First-principles data

HSE06 ΔSCF on r²SCAN+rVV10 geometries run on clean (0001) face of Al2O3 in the alpha phase, F atom (in F4W; bonded to W; one of 3 alike) of reacted WF6 (split into F4W (on Al and O) and 2 × F (on Al)), adsorbed at an areal density of 0.73/nm² (remark: not checked against measurements; other products may be lower; less sure, as electrons probably drifted into a level that the hole pulls down) finished: F 1s binding energy shift relative to F bonded to W in gas-phase WF6 = -2.94 eV
r²SCAN ΔSCF run on monoclinic HfO2 [P21/c], S on O's site next to interstitial F, charge -1, on the O site with 3 Hf at 2.04 to 2.14 Å, atom: F with 3 Hf at 2.14 to 2.55 Å, 5 O at 2.26 to 2.58 Å and 1 S at 2.61 Å, part of the defect (remark: such values missed their lab check, which had only other elements) finished: F 1s core-level binding energy shift relative to substitutional F on the O site in charge state +1 = -2.24 eV, F 1s BE shift due to initial-state effects, relative to the F-on-O defect at q = +1 = -1.99 eV, final-state screening term in ΔE_B(F 1s) relative to F_O(q = +1) = -0.25 eV
HSE06 ΔSCF on r²SCAN+rVV10 geometries run on OH-terminated α-cristobalite SiO2(101) bearing 4.9 single Si–OH groups per square nanometer, F atom (in F4HOW; bonded to W; one of 4 alike) of the adsorbed product of the step O-WF5* + H2O → O-WF4(OH)* + HF (earlier: WF6 binds at O-H and loses F as HF), adsorbed at an areal density of 0.61/nm² (remark: not checked against measurements; the product may have lower forms; less sure, as electrons probably drifted into a level that the hole pulls down) finished: F 1s binding energy shift relative to F bonded to W in gas-phase WF6 = -2.09 eV
HSE06 ΔSCF on r²SCAN geometries run on InGaZnO4 (IGZO) [P2/m, monoclinic], F interstitial, Ga and Zn ordered in rows, charge -1, atom: F with 1 Ga at 1.96 Å, 2 Zn at 2.02 Å and 6 O at 2.35 to 2.43 Å, part of the defect (remark: such values missed their lab check, which had only other elements) finished: F 1s core-level binding energy shift relative to substitutional F on the O site in charge state +1 = -2.40 eV
PBEsol ΔSCF on r²SCAN+rVV10 geometries run on (2×2)-O/Ru(0001) (0.25 ML, hcp hollow), F atom (bonded to N; one of 3 alike) of intact adsorbed NF3, adsorbed at an areal density of 0.99/nm² (remark: not checked against measurements; at best metastable, as a reacted form is lower) finished: BE(F 1s) + Φ(adsorbate-free surface) − BE(F 1s, F bonded to N in NF3 gas) = -3.33 eV
r²SCAN ΔSCF on r²SCAN+rVV10 geometries run on Si(100)-p(2×2) (clean, buckled dimers), F atom (in C4F6, which has no bond to the surface; bonded to C; F-C 1.35 Å; one of 4 alike) of reacted octafluorocyclobutane (split into C4F6 (with no bond to the surface) and 2 × F (on Si)), adsorbed at an areal density of 0.85/nm² (remark: not checked against measurements; other products may be lower) finished: F 1s binding energy shift relative to F bonded to C in gas-phase C4F8 = -1.60 eV, initial-state component of the F 1s binding energy shift with respect to F bound to C in gaseous C4F8 = -0.47 eV, screening term in ΔE_B(F 1s) relative to C-bound F in C4F8(g) = -1.13 eV
RPBE ΔSCF on r²SCAN+rVV10 geometries run on Ir(111)-(2×2) with 0.25 ML of O in fcc sites, F atom (bonded to C; one of 2 alike) of intact adsorbed CF2, adsorbed at an areal density of 0.98/nm² (remark: not checked against measurements; at best metastable, as a reacted form is lower) finished: BE(F 1s) + Φ(adsorbate-free surface) − BE(F 1s, F bonded to C in CF2 gas) = -3.11 eV
r²SCAN ΔSCF on r²SCAN+rVV10 geometries run on (0001)-oriented β-Si3N4 with surface concentrations of 6.0 × 10¹⁴ NH2/cm² and 6.0 × 10¹⁴ NH/cm², F atom (in F5W; bonded to W; F-W 1.90 Å; one of 4 alike) of the adsorbed product of the step N-H* + WF6 → N-WF5* + HF, adsorbed at an areal density of 0.67/nm² (remark: not checked against measurements; the product may have lower forms) finished: F 1s binding energy shift relative to F bonded to W in gas-phase WF6 = -5.00 eV, initial-state component of the F 1s binding energy shift with respect to F bound to W in gaseous WF6 = -3.79 eV, screening term in ΔE_B(F 1s) relative to W-bound F in WF6(g) = -1.21 eV
RPBE ΔSCF on r²SCAN+rVV10 geometries run on bare RuAl(110) surface, F atom (bonded to Ta; F-Ta 1.87 Å) of intact adsorbed TaF5, adsorbed at an areal density of 1.00/nm² (remark: not checked against measurements) finished: core-level shift (CLS) of F 1s, after addition of the surface's pre-adsorption work function, with respect to F bonded to Ta and 1.84 Å from its heavy neighbour in the free TaF5 molecule = -3.93 eV